Relaxed structures from a DFT study of Zr at the (10-13)[1-210] symmetric tilt grain boundary in hcp Ru

They can include metastable forms and reference structures, such as a clean host or a free molecule. Learned potentials proposed many of the starting structures, and made any amorphous part.

A periodic cell (Ru131Zr), relaxed in r2SCAN with the first 18 atoms held:
132
Lattice="8.1123 0 0 4.0562 8.2173 0 0 0 26.9493" pbc="T T T"
Ru 2.028 3.546 0
Ru 4.732 3.546 0
Ru 7.436 3.546 0
Ru 4.732 7.315 0
Ru 7.436 7.315 0
Ru 10.14 7.315 0
Ru 2.028 1.068 1.256
Ru 4.732 1.068 1.256
Ru 7.436 1.068 1.256
Ru 3.38 5.482 1.331
Ru 6.084 5.482 1.331
Ru 8.788 5.482 1.331
Ru 3.38 5.482 25.618
Ru 6.084 5.482 25.618
Ru 8.788 5.482 25.618
Ru 2.028 1.068 25.694
Ru 4.732 1.068 25.694
Ru 7.436 1.068 25.694
Ru 3.378 3.078 2.318
Ru 6.082 3.079 2.318
Ru 8.787 3.079 2.318
Ru 4.733 7.536 2.613
Ru 7.436 7.536 2.614
Ru 10.14 7.536 2.613
Ru 4.732 5.096 3.568
Ru 7.435 5.096 3.568
Ru 10.138 5.096 3.568
Ru 2.029 1.341 3.833
Ru 4.732 1.341 3.833
Ru 7.437 1.341 3.834
Ru 6.083 7.1 4.809
Ru 8.787 7.101 4.809
Ru 11.491 7.104 4.805
Ru 3.381 3.336 4.988
Ru 6.085 3.335 4.99
Ru 8.789 3.335 4.99
Ru 0.676 0.892 6.021
Ru 3.38 0.885 6.027
Ru 6.083 0.892 6.021
Ru 4.73 5.327 6.21
Ru 7.437 5.325 6.218
Ru 10.144 5.327 6.21
Ru 2.027 2.888 7.232
Ru 4.732 2.887 7.231
Ru 7.436 2.888 7.238
Ru 6.084 7.325 7.43
Ru 8.791 7.325 7.43
Ru 11.494 7.324 7.424
Ru 6.084 4.877 8.443
Ru 8.788 4.877 8.443
Ru 3.38 4.885 8.454
Ru 0.675 1.113 8.641
Ru 3.382 1.107 8.64
Ru 6.089 1.113 8.641
Ru 4.726 6.884 9.614
Ru 7.436 6.87 9.627
Ru 10.147 6.884 9.615
Ru 2.03 3.123 9.877
Ru 4.733 3.123 9.877
Ru 7.438 3.112 9.902
Ru 2.014 0.695 10.83
Ru 4.748 0.694 10.829
Ru 7.437 0.664 10.86
Ru 6.06 5.138 11.075
Ru 8.816 5.137 11.075
Ru 3.383 5.123 11.151
Ru 3.38 2.721 12.127
Ru 6.079 2.691 12.112
Ru 8.792 2.69 12.111
Ru 4.757 7.125 12.219
Ru 10.12 7.126 12.219
Ru 7.438 7.218 12.173
Ru 2.039 0.87 13.475
Ru 4.725 0.868 13.475
Ru 7.436 0.904 13.475
Ru 4.663 4.644 13.476
Ru 10.204 4.644 13.476
Zr 7.435 4.804 13.475
Ru 4.755 7.127 14.731
Ru 10.119 7.127 14.731
Ru 3.38 2.719 14.824
Ru 6.08 2.689 14.839
Ru 8.792 2.689 14.839
Ru 7.436 7.218 14.777
Ru 3.381 5.122 15.8
Ru 6.059 5.137 15.875
Ru 8.815 5.136 15.875
Ru 2.014 0.693 16.121
Ru 4.748 0.692 16.121
Ru 7.437 0.664 16.091
Ru 7.437 3.112 17.048
Ru 2.029 3.123 17.073
Ru 4.732 3.122 17.073
Ru 4.726 6.883 17.336
Ru 7.436 6.869 17.322
Ru 10.146 6.883 17.335
Ru 0.673 1.113 18.309
Ru 3.381 1.106 18.311
Ru 6.087 1.113 18.309
Ru 3.38 4.884 18.497
Ru 6.083 4.876 18.508
Ru 8.788 4.876 18.509
Ru 6.083 7.325 19.52
Ru 8.79 7.325 19.519
Ru 11.493 7.325 19.526
Ru 2.028 2.886 19.718
Ru 4.733 2.886 19.719
Ru 7.436 2.887 19.712
Ru 4.729 5.327 20.74
Ru 7.436 5.325 20.732
Ru 10.143 5.327 20.74
Ru 0.676 0.892 20.93
Ru 3.379 0.884 20.923
Ru 6.083 0.892 20.93
Ru 3.38 3.336 21.961
Ru 6.085 3.335 21.959
Ru 8.789 3.335 21.959
Ru 6.084 7.1 22.141
Ru 8.787 7.1 22.141
Ru 11.492 7.103 22.144
Ru 2.029 1.343 23.117
Ru 4.731 1.342 23.118
Ru 7.436 1.341 23.116
Ru 4.733 5.096 23.382
Ru 7.436 5.096 23.382
Ru 10.139 5.096 23.382
Ru 4.732 7.537 24.337
Ru 7.436 7.537 24.336
Ru 10.14 7.537 24.336
Ru 3.379 3.078 24.631
Ru 6.082 3.079 24.632
Ru 8.787 3.08 24.632

A periodic cell (Ru131Zr), relaxed in r2SCAN with the first 18 atoms held:
132
Lattice="8.1123 0 0 4.0562 8.2173 0 0 0 26.9493" pbc="T T T"
Ru 2.028 3.546 0
Ru 4.732 3.546 0
Ru 7.436 3.546 0
Ru 4.732 7.315 0
Ru 7.436 7.315 0
Ru 10.14 7.315 0
Ru 2.028 1.068 1.256
Ru 4.732 1.068 1.256
Ru 7.436 1.068 1.256
Ru 3.38 5.482 1.331
Ru 6.084 5.482 1.331
Ru 8.788 5.482 1.331
Ru 3.38 5.482 25.618
Ru 6.084 5.482 25.618
Ru 8.788 5.482 25.618
Ru 2.028 1.068 25.694
Ru 4.732 1.068 25.694
Ru 7.436 1.068 25.694
Ru 3.378 3.081 2.318
Ru 6.081 3.079 2.319
Ru 8.787 3.079 2.319
Ru 4.731 7.538 2.614
Ru 7.436 7.537 2.615
Ru 10.141 7.538 2.614
Ru 4.73 5.098 3.567
Ru 7.435 5.097 3.569
Ru 10.141 5.098 3.566
Ru 2.028 1.342 3.834
Ru 4.732 1.342 3.834
Ru 7.436 1.341 3.836
Ru 6.082 7.101 4.808
Ru 8.788 7.101 4.808
Ru 11.491 7.101 4.812
Ru 3.381 3.328 5.004
Ru 6.084 3.336 4.99
Ru 8.789 3.336 4.989
Ru 0.675 0.887 6.027
Ru 3.379 0.89 6.032
Ru 6.084 0.887 6.027
Ru 4.731 5.33 6.215
Ru 7.437 5.329 6.215
Ru 10.142 5.33 6.214
Ru 2.03 2.891 7.231
Ru 4.73 2.891 7.231
Ru 7.436 2.893 7.23
Ru 6.079 7.326 7.423
Ru 8.797 7.327 7.423
Ru 11.493 7.319 7.444
Ru 3.38 4.877 8.468
Ru 6.084 4.884 8.453
Ru 8.788 4.884 8.453
Ru 0.682 1.113 8.627
Ru 6.08 1.113 8.627
Ru 3.381 1.114 8.666
Ru 4.742 6.884 9.633
Ru 7.436 6.883 9.624
Ru 10.13 6.884 9.634
Ru 2.027 3.125 9.871
Ru 4.735 3.126 9.871
Ru 7.437 3.131 9.889
Ru 2.01 0.711 10.831
Ru 4.751 0.71 10.831
Ru 7.436 0.704 10.824
Ru 6.042 5.081 11.102
Ru 8.833 5.082 11.102
Ru 3.382 5.131 11.154
Ru 3.379 2.71 12.144
Ru 6.087 2.722 12.146
Ru 8.784 2.722 12.147
Ru 4.668 7.153 12.2
Ru 10.207 7.15 12.201
Zr 7.438 7.04 12.333
Ru 7.436 0.879 13.464
Ru 1.998 0.953 13.511
Ru 4.763 0.953 13.511
Ru 7.434 4.597 13.545
Ru 4.746 4.683 13.473
Ru 10.121 4.683 13.473
Ru 4.774 7.138 14.718
Ru 10.1 7.14 14.719
Ru 3.38 2.746 14.816
Ru 6.076 2.721 14.836
Ru 8.796 2.721 14.836
Ru 7.437 7.119 14.862
Ru 3.381 5.141 15.8
Ru 6.081 5.116 15.818
Ru 8.793 5.115 15.817
Ru 2.02 0.69 16.113
Ru 4.742 0.691 16.113
Ru 7.437 0.661 16.098
Ru 2.033 3.121 17.075
Ru 4.727 3.121 17.075
Ru 7.437 3.106 17.061
Ru 4.728 6.878 17.322
Ru 10.143 6.878 17.322
Ru 7.436 6.878 17.361
Ru 0.676 1.115 18.306
Ru 3.38 1.118 18.312
Ru 6.085 1.115 18.306
Ru 3.379 4.883 18.485
Ru 6.083 4.875 18.493
Ru 8.788 4.875 18.493
Ru 6.079 7.32 19.521
Ru 8.794 7.32 19.521
Ru 11.493 7.326 19.516
Ru 2.027 2.887 19.716
Ru 4.733 2.888 19.716
Ru 7.436 2.889 19.718
Ru 4.731 5.327 20.732
Ru 7.436 5.326 20.733
Ru 10.141 5.327 20.732
Ru 0.674 0.891 20.927
Ru 3.379 0.887 20.929
Ru 6.084 0.891 20.927
Ru 3.381 3.335 21.958
Ru 6.084 3.336 21.959
Ru 8.79 3.336 21.958
Ru 6.083 7.1 22.137
Ru 8.788 7.099 22.137
Ru 11.492 7.101 22.137
Ru 2.027 1.339 23.115
Ru 4.732 1.34 23.115
Ru 7.436 1.341 23.116
Ru 4.731 5.095 23.38
Ru 7.436 5.096 23.381
Ru 10.14 5.095 23.38
Ru 4.732 7.537 24.335
Ru 7.436 7.537 24.334
Ru 10.14 7.537 24.335
Ru 3.378 3.08 24.632
Ru 6.083 3.08 24.631
Ru 8.786 3.08 24.632

A periodic cell (Ru131Zr), relaxed in r2SCAN with the first 18 atoms held:
132
Lattice="8.1123 0 0 4.0562 8.2173 0 0 0 26.9493" pbc="T T T"
Ru 2.028 3.546 0
Ru 4.732 3.546 0
Ru 7.436 3.546 0
Ru 4.732 7.315 0
Ru 7.436 7.315 0
Ru 10.14 7.315 0
Ru 2.028 1.068 1.256
Ru 4.732 1.068 1.256
Ru 7.436 1.068 1.256
Ru 3.38 5.482 1.331
Ru 6.084 5.482 1.331
Ru 8.788 5.482 1.331
Ru 3.38 5.482 25.618
Ru 6.084 5.482 25.618
Ru 8.788 5.482 25.618
Ru 2.028 1.068 25.694
Ru 4.732 1.068 25.694
Ru 7.436 1.068 25.694
Ru 3.377 3.08 2.317
Ru 6.083 3.08 2.316
Ru 8.786 3.08 2.317
Ru 4.732 7.538 2.613
Ru 7.437 7.537 2.613
Ru 10.14 7.537 2.613
Ru 4.731 5.099 3.564
Ru 7.436 5.098 3.566
Ru 10.138 5.098 3.566
Ru 2.028 1.339 3.833
Ru 4.732 1.342 3.828
Ru 7.437 1.339 3.833
Ru 6.084 7.103 4.808
Ru 8.787 7.095 4.816
Ru 11.49 7.103 4.808
Ru 3.383 3.337 4.983
Ru 6.083 3.337 4.983
Ru 8.789 3.333 4.994
Ru 0.675 0.89 6.025
Ru 3.38 0.89 6.019
Ru 6.083 0.89 6.018
Ru 4.733 5.33 6.207
Ru 7.436 5.327 6.216
Ru 10.142 5.327 6.216
Ru 2.027 2.886 7.214
Ru 4.732 2.892 7.23
Ru 7.437 2.887 7.214
Ru 6.085 7.322 7.432
Ru 8.79 7.321 7.425
Ru 11.494 7.321 7.433
Ru 3.387 4.894 8.447
Ru 6.078 4.894 8.447
Ru 8.788 4.873 8.468
Ru 3.383 1.116 8.636
Ru 6.085 1.116 8.636
Ru 0.678 1.12 8.653
Ru 4.732 6.869 9.63
Ru 7.426 6.883 9.612
Ru 10.15 6.883 9.612
Ru 2.052 3.124 9.838
Ru 7.414 3.123 9.838
Ru 4.733 3.134 9.877
Ru 2.035 0.645 10.833
Ru 7.431 0.646 10.832
Ru 4.733 0.697 10.847
Ru 8.79 5.195 11.071
Ru 3.366 5.117 11.156
Ru 6.103 5.117 11.156
Ru 3.425 2.723 12.141
Ru 6.037 2.724 12.142
Zr 8.787 2.763 12.184
Ru 4.734 7.146 12.215
Ru 7.449 7.14 12.209
Ru 10.132 7.14 12.209
Ru 2.063 0.808 13.52
Ru 7.405 0.807 13.52
Ru 4.734 0.868 13.488
Ru 4.73 4.67 13.488
Ru 7.386 4.735 13.542
Ru 10.185 4.736 13.542
Ru 3.369 2.722 14.808
Ru 6.096 2.721 14.808
Ru 4.732 7.159 14.767
Ru 7.429 7.155 14.756
Ru 10.148 7.155 14.756
Ru 8.788 2.728 14.89
Ru 3.384 5.119 15.837
Ru 6.083 5.119 15.838
Ru 8.789 5.129 15.815
Ru 2.029 0.685 16.126
Ru 4.733 0.675 16.116
Ru 7.437 0.686 16.126
Ru 2.039 3.122 17.08
Ru 4.732 3.113 17.057
Ru 7.425 3.123 17.08
Ru 4.732 6.875 17.338
Ru 7.44 6.869 17.333
Ru 10.137 6.868 17.333
Ru 0.676 1.116 18.324
Ru 3.382 1.112 18.315
Ru 6.082 1.111 18.316
Ru 3.382 4.877 18.496
Ru 6.081 4.877 18.496
Ru 8.787 4.879 18.497
Ru 6.085 7.323 19.525
Ru 8.789 7.319 19.52
Ru 11.492 7.322 19.525
Ru 2.029 2.885 19.724
Ru 4.732 2.887 19.719
Ru 7.436 2.886 19.724
Ru 4.732 5.326 20.736
Ru 7.435 5.326 20.737
Ru 10.141 5.327 20.737
Ru 0.675 0.888 20.933
Ru 3.38 0.889 20.933
Ru 6.083 0.889 20.933
Ru 3.38 3.335 21.96
Ru 6.085 3.335 21.96
Ru 8.789 3.336 21.963
Ru 6.084 7.099 22.142
Ru 8.788 7.1 22.142
Ru 11.492 7.099 22.142
Ru 2.028 1.34 23.119
Ru 4.732 1.339 23.117
Ru 7.436 1.34 23.119
Ru 4.732 5.096 23.382
Ru 7.435 5.096 23.382
Ru 10.14 5.096 23.382
Ru 4.732 7.536 24.337
Ru 7.436 7.537 24.337
Ru 10.14 7.536 24.337
Ru 3.379 3.08 24.633
Ru 6.083 3.079 24.633
Ru 8.787 3.079 24.633

A periodic cell (Ru131Zr), relaxed in r2SCAN with the first 18 atoms held:
132
Lattice="8.1123 0 0 4.0562 8.2173 0 0 0 26.9493" pbc="T T T"
Ru 2.028 3.546 0
Ru 4.732 3.546 0
Ru 7.436 3.546 0
Ru 4.732 7.315 0
Ru 7.436 7.315 0
Ru 10.14 7.315 0
Ru 2.028 1.068 1.256
Ru 4.732 1.068 1.256
Ru 7.436 1.068 1.256
Ru 3.38 5.482 1.331
Ru 6.084 5.482 1.331
Ru 8.788 5.482 1.331
Ru 3.38 5.482 25.618
Ru 6.084 5.482 25.618
Ru 8.788 5.482 25.618
Ru 2.028 1.068 25.694
Ru 4.732 1.068 25.694
Ru 7.436 1.068 25.694
Ru 3.379 3.081 2.315
Ru 6.081 3.081 2.315
Ru 8.786 3.08 2.317
Ru 4.732 7.538 2.614
Ru 7.436 7.538 2.613
Ru 10.14 7.538 2.613
Ru 4.731 5.098 3.571
Ru 7.434 5.096 3.566
Ru 10.141 5.097 3.566
Ru 2.029 1.343 3.832
Ru 4.733 1.335 3.841
Ru 7.437 1.343 3.832
Ru 6.082 7.101 4.814
Ru 8.787 7.104 4.815
Ru 11.492 7.102 4.814
Ru 3.383 3.337 4.99
Ru 6.083 3.338 4.99
Ru 8.789 3.341 4.987
Ru 0.675 0.9 6.02
Ru 3.382 0.893 6.022
Ru 6.082 0.893 6.022
Ru 4.733 5.328 6.224
Ru 7.426 5.332 6.205
Ru 10.153 5.333 6.206
Ru 2.03 2.897 7.231
Ru 4.732 2.89 7.244
Ru 7.436 2.897 7.23
Ru 6.082 7.325 7.418
Ru 8.79 7.325 7.446
Ru 11.497 7.325 7.418
Ru 8.788 4.89 8.41
Ru 3.372 4.887 8.478
Ru 6.093 4.888 8.478
Ru 0.678 1.123 8.646
Ru 3.38 1.127 8.638
Ru 6.089 1.127 8.637
Ru 4.733 6.886 9.617
Ru 7.416 6.915 9.601
Ru 10.161 6.914 9.602
Ru 2.055 3.09 9.875
Ru 4.733 3.124 9.907
Ru 7.411 3.089 9.876
Ru 2.025 0.686 10.854
Ru 4.733 0.669 10.858
Ru 7.441 0.686 10.854
Ru 3.431 5.135 11.159
Ru 6.04 5.135 11.159
Zr 8.791 5.099 11.19
Ru 3.366 2.738 12.154
Ru 6.097 2.738 12.153
Ru 8.788 2.652 12.177
Ru 4.735 7.148 12.215
Ru 7.414 7.201 12.244
Ru 10.167 7.201 12.245
Ru 2.048 0.883 13.505
Ru 4.733 0.891 13.481
Ru 7.417 0.883 13.505
Ru 4.729 4.659 13.499
Ru 7.407 4.663 13.582
Ru 10.165 4.662 13.583
Ru 4.732 7.136 14.739
Ru 7.436 7.128 14.745
Ru 10.141 7.128 14.745
Ru 3.389 2.718 14.836
Ru 6.075 2.717 14.836
Ru 8.787 2.728 14.81
Ru 3.387 5.128 15.835
Ru 6.079 5.128 15.834
Ru 8.789 5.119 15.835
Ru 2.029 0.664 16.113
Ru 4.732 0.665 16.114
Ru 7.436 0.664 16.113
Ru 2.029 3.107 17.071
Ru 4.732 3.106 17.074
Ru 7.436 3.106 17.071
Ru 4.732 6.863 17.328
Ru 7.436 6.87 17.34
Ru 10.14 6.87 17.34
Ru 0.676 1.108 18.311
Ru 3.379 1.106 18.311
Ru 6.085 1.106 18.311
Ru 3.379 4.871 18.497
Ru 6.084 4.871 18.497
Ru 8.788 4.868 18.491
Ru 6.084 7.317 19.522
Ru 8.789 7.317 19.526
Ru 11.494 7.317 19.523
Ru 2.028 2.881 19.719
Ru 4.732 2.88 19.72
Ru 7.436 2.881 19.719
Ru 4.732 5.321 20.734
Ru 7.436 5.323 20.737
Ru 10.14 5.323 20.737
Ru 0.675 0.884 20.929
Ru 3.379 0.885 20.93
Ru 6.084 0.885 20.93
Ru 3.38 3.331 21.959
Ru 6.085 3.331 21.959
Ru 8.789 3.332 21.959
Ru 6.084 7.096 22.141
Ru 8.788 7.095 22.14
Ru 11.492 7.096 22.141
Ru 2.028 1.337 23.117
Ru 4.732 1.338 23.117
Ru 7.436 1.337 23.117
Ru 4.731 5.093 23.382
Ru 7.436 5.093 23.382
Ru 10.14 5.093 23.383
Ru 4.732 7.535 24.336
Ru 7.436 7.535 24.336
Ru 10.14 7.535 24.336
Ru 3.378 3.079 24.632
Ru 6.082 3.078 24.632
Ru 8.787 3.078 24.632

A periodic cell (Ru131Zr), relaxed in r2SCAN with the first 18 atoms held:
132
Lattice="8.1123 0 0 4.0562 8.2173 0 0 0 26.9493" pbc="T T T"
Ru 2.028 3.546 0
Ru 4.732 3.546 0
Ru 7.436 3.546 0
Ru 4.732 7.315 0
Ru 7.436 7.315 0
Ru 10.14 7.315 0
Ru 2.028 1.068 1.256
Ru 4.732 1.068 1.256
Ru 7.436 1.068 1.256
Ru 3.38 5.482 1.331
Ru 6.084 5.482 1.331
Ru 8.788 5.482 1.331
Ru 3.38 5.482 25.618
Ru 6.084 5.482 25.618
Ru 8.788 5.482 25.618
Ru 2.028 1.068 25.694
Ru 4.732 1.068 25.694
Ru 7.436 1.068 25.694
Ru 3.379 3.078 2.314
Ru 6.082 3.08 2.318
Ru 8.786 3.078 2.314
Ru 4.732 7.537 2.614
Ru 7.436 7.537 2.614
Ru 10.14 7.533 2.618
Ru 4.733 5.097 3.57
Ru 7.435 5.096 3.57
Ru 10.14 5.097 3.574
Ru 2.028 1.344 3.83
Ru 4.735 1.34 3.833
Ru 7.434 1.341 3.833
Ru 6.083 7.109 4.811
Ru 8.79 7.099 4.812
Ru 11.489 7.099 4.812
Ru 3.395 3.338 4.981
Ru 6.085 3.336 4.996
Ru 8.775 3.338 4.981
Ru 0.675 0.896 6.017
Ru 3.38 0.895 6.017
Ru 6.083 0.891 6.032
Ru 4.737 5.324 6.203
Ru 7.432 5.324 6.203
Ru 10.141 5.324 6.238
Ru 2.028 2.884 7.178
Ru 4.725 2.89 7.253
Ru 7.444 2.891 7.253
Ru 6.085 7.331 7.44
Ru 8.787 7.336 7.432
Ru 11.496 7.336 7.432
Ru 3.407 4.923 8.433
Ru 8.761 4.923 8.432
Ru 6.084 4.889 8.464
Ru 0.652 1.076 8.635
Ru 3.407 1.077 8.635
Ru 6.086 1.117 8.665
Ru 4.731 6.875 9.645
Ru 7.437 6.875 9.644
Ru 10.14 6.864 9.638
Zr 2.029 3.132 9.907
Ru 4.78 3.124 9.909
Ru 7.391 3.124 9.908
Ru 2.029 0.625 10.897
Ru 4.722 0.69 10.868
Ru 7.448 0.69 10.868
Ru 6.086 5.134 11.17
Ru 3.395 5.181 11.209
Ru 8.777 5.181 11.209
Ru 3.4 2.733 12.222
Ru 6.083 2.733 12.174
Ru 8.767 2.733 12.222
Ru 10.142 7.161 12.225
Ru 4.719 7.141 12.252
Ru 7.453 7.141 12.251
Ru 2.028 0.925 13.48
Ru 4.744 0.887 13.511
Ru 7.428 0.887 13.512
Ru 4.735 4.669 13.515
Ru 7.428 4.67 13.514
Ru 10.138 4.664 13.494
Ru 6.084 2.726 14.835
Ru 4.725 7.137 14.752
Ru 7.444 7.136 14.752
Ru 10.14 7.146 14.752
Ru 3.384 2.723 14.851
Ru 8.785 2.723 14.851
Ru 3.383 5.13 15.819
Ru 6.085 5.131 15.826
Ru 8.788 5.13 15.819
Ru 2.028 0.665 16.111
Ru 4.732 0.673 16.118
Ru 7.437 0.673 16.119
Ru 2.029 3.108 17.068
Ru 4.734 3.116 17.078
Ru 7.435 3.116 17.078
Ru 4.732 6.87 17.335
Ru 7.436 6.87 17.335
Ru 10.14 6.869 17.333
Ru 0.677 1.111 18.313
Ru 3.379 1.11 18.313
Ru 6.084 1.11 18.313
Ru 3.379 4.876 18.495
Ru 6.084 4.877 18.498
Ru 8.789 4.876 18.495
Ru 6.085 7.322 19.522
Ru 8.789 7.322 19.523
Ru 11.493 7.322 19.522
Ru 2.028 2.885 19.719
Ru 4.732 2.885 19.719
Ru 7.437 2.885 19.719
Ru 4.731 5.324 20.736
Ru 7.436 5.324 20.735
Ru 10.14 5.324 20.733
Ru 0.675 0.887 20.931
Ru 3.379 0.887 20.931
Ru 6.084 0.887 20.93
Ru 3.381 3.334 21.96
Ru 6.085 3.334 21.959
Ru 8.789 3.334 21.96
Ru 6.084 7.097 22.14
Ru 8.788 7.098 22.141
Ru 11.492 7.098 22.141
Ru 2.028 1.339 23.117
Ru 4.732 1.339 23.117
Ru 7.436 1.339 23.117
Ru 4.731 5.095 23.382
Ru 7.436 5.095 23.381
Ru 10.14 5.095 23.382
Ru 4.732 7.536 24.336
Ru 7.436 7.536 24.336
Ru 10.14 7.536 24.337
Ru 3.378 3.079 24.633
Ru 6.083 3.079 24.631
Ru 8.787 3.079 24.633

A periodic cell (Ru131Zr), relaxed in r2SCAN with the first 18 atoms held:
132
Lattice="8.1123 0 0 4.0562 8.2173 0 0 0 26.9493" pbc="T T T"
Ru 2.028 3.546 0
Ru 4.732 3.546 0
Ru 7.436 3.546 0
Ru 4.732 7.315 0
Ru 7.436 7.315 0
Ru 10.14 7.315 0
Ru 2.028 1.068 1.256
Ru 4.732 1.068 1.256
Ru 7.436 1.068 1.256
Ru 3.38 5.482 1.331
Ru 6.084 5.482 1.331
Ru 8.788 5.482 1.331
Ru 3.38 5.482 25.618
Ru 6.084 5.482 25.618
Ru 8.788 5.482 25.618
Ru 2.028 1.068 25.694
Ru 4.732 1.068 25.694
Ru 7.436 1.068 25.694
Ru 3.378 3.079 2.318
Ru 6.082 3.079 2.319
Ru 8.786 3.079 2.318
Ru 4.733 7.537 2.614
Ru 7.436 7.537 2.614
Ru 10.14 7.536 2.613
Ru 4.731 5.097 3.568
Ru 7.436 5.097 3.569
Ru 10.14 5.097 3.569
Ru 2.029 1.341 3.833
Ru 4.733 1.341 3.834
Ru 7.437 1.341 3.834
Ru 6.083 7.101 4.811
Ru 8.789 7.101 4.808
Ru 11.49 7.101 4.808
Ru 3.382 3.337 4.991
Ru 6.085 3.337 4.988
Ru 8.788 3.337 4.99
Ru 0.674 0.89 6.019
Ru 3.38 0.89 6.019
Ru 6.083 0.89 6.026
Ru 4.733 5.327 6.215
Ru 7.438 5.327 6.215
Ru 10.142 5.322 6.224
Ru 2.028 2.889 7.235
Ru 4.734 2.887 7.234
Ru 7.434 2.886 7.234
Ru 6.085 7.329 7.425
Ru 8.79 7.323 7.429
Ru 11.493 7.323 7.429
Ru 3.379 4.878 8.457
Ru 6.085 4.884 8.458
Ru 8.79 4.878 8.456
Ru 0.666 1.12 8.63
Ru 3.395 1.12 8.63
Ru 6.086 1.111 8.658
Ru 4.732 6.884 9.614
Ru 7.437 6.884 9.614
Ru 10.141 6.874 9.627
Ru 2.029 3.117 9.892
Ru 4.736 3.116 9.866
Ru 7.434 3.116 9.866
Ru 2.029 0.666 10.805
Ru 4.718 0.683 10.857
Ru 7.452 0.683 10.857
Ru 3.382 5.147 11.123
Ru 6.086 5.146 11.132
Ru 8.791 5.147 11.123
Ru 6.083 2.745 12.13
Ru 3.405 2.78 12.104
Ru 8.762 2.78 12.105
Ru 4.701 7.098 12.213
Ru 7.472 7.098 12.212
Ru 10.143 7.152 12.211
Zr 2.029 0.918 13.474
Ru 4.814 0.884 13.475
Ru 7.356 0.888 13.475
Ru 4.728 4.675 13.476
Ru 7.434 4.677 13.476
Ru 10.138 4.656 13.475
Ru 4.7 7.099 14.738
Ru 7.471 7.099 14.738
Ru 10.141 7.153 14.739
Ru 6.084 2.743 14.822
Ru 3.406 2.779 14.846
Ru 8.762 2.779 14.845
Ru 3.381 5.146 15.827
Ru 6.086 5.145 15.818
Ru 8.79 5.147 15.826
Ru 2.029 0.665 16.145
Ru 4.718 0.683 16.094
Ru 7.452 0.683 16.093
Ru 2.028 3.117 17.058
Ru 4.735 3.116 17.084
Ru 7.433 3.116 17.084
Ru 4.731 6.883 17.336
Ru 7.437 6.883 17.336
Ru 10.141 6.873 17.322
Ru 0.664 1.12 18.32
Ru 3.393 1.12 18.32
Ru 6.085 1.111 18.292
Ru 3.379 4.878 18.494
Ru 6.084 4.883 18.493
Ru 8.79 4.878 18.494
Ru 6.085 7.329 19.525
Ru 8.79 7.323 19.52
Ru 11.492 7.323 19.52
Ru 2.028 2.888 19.715
Ru 4.735 2.886 19.716
Ru 7.435 2.886 19.716
Ru 4.732 5.327 20.735
Ru 7.437 5.327 20.735
Ru 10.141 5.322 20.725
Ru 0.674 0.889 20.932
Ru 3.381 0.889 20.932
Ru 6.084 0.889 20.925
Ru 3.382 3.337 21.958
Ru 6.085 3.337 21.961
Ru 8.788 3.337 21.959
Ru 6.084 7.1 22.139
Ru 8.79 7.101 22.142
Ru 11.49 7.1 22.142
Ru 2.028 1.341 23.117
Ru 4.733 1.341 23.116
Ru 7.436 1.341 23.116
Ru 4.731 5.097 23.381
Ru 7.436 5.097 23.381
Ru 10.14 5.098 23.381
Ru 4.732 7.537 24.336
Ru 7.436 7.537 24.336
Ru 10.14 7.537 24.336
Ru 3.379 3.08 24.632
Ru 6.083 3.079 24.631
Ru 8.787 3.08 24.632
